DFT results

Calculations on the (010) surface of HfMoP2 (Imm2) (5.1 Å film) with PET-MAD-S 1.6 (machine-learned potential) yield a γ$_{surf}$ of 2.50 J m-2.
Calculations on a (010)-oriented surface of In$_{3}$AsSb$_{2}$ (Imm2) (13.8 Å film) with DFT (PBE) yield a CBM depth below vacuum of 4.33 eV.
With DFT (PBE), we obtain for Sn3CGe2 (P3m1) a formation energy of 0.48 eV/atom.
With DFT (PBE), we obtain for the (110) surface of Ti2CN (P4/mmm) (6.4 Å film) a γ$_{surf}$ of 1.46 J m-2.